Crystal  Space group  Case  Functional  Remark  Calculated band gap [eV]  measured
2H-SnS2  -  under 3 GPa  LDA  -  0.73  SnS2 (hexagonal, P-3m1) at ambient pressure: band gap = 2.22 eV (300 K)
B3P2Sb  Imm2, no. 44  -  WC  -  0.51  -
SnZnCu2SSe3  Cm, no. 8  (001) plane strained biaxially by +2%  PBEsol  -  0.00  Cu2ZnSn(S0.25Se0.75)4 (alloy, kesterite, I-4): optical gap = 1.1 eV (film, solar cell absorber, S/(S+Se) ratio by EDS, external quantum efficiency)
Sc3B5N8  P3m1  -  revTPSS  -  0.00  -
AuMgP  Pnma, no. 62  -  revPBE  -  0.00  -
SnTiSr2O6  Fm-3m, no. 225  under 6 GPa  HSE06  -  4.89  -
BiFeO3  P4mm  at 3 GPa  HSE06  -  3.40  -
Zn2SSe  R-3m, no. 166  -  vdW-DF  -  0.00  -
SnO2  P42/mnm, no. 136  same cell size and shape as TiO2  LDA (VWN)  -  3.18  unstrained SnO2 (rutile, P42/mnm): band gap = 3.7 eV (0 K)
SnGeSi2O8  Pm, no. 6  -  GW (G0W0@PBE)  -  4.49  -
hexagonal close-packed Li  -  uniaxially strained by -2% along [11-20]  AM05  -  0.00  unstrained Li (phase not stated): band gap = 0 eV (a metal, no gap)
SnZnCu2S4  I-4, no. 82  [100]–[001] shear strain: +2.25%  PBE  doubtful: the gap is so narrow that the bands may be crossed or inverted  0.07  -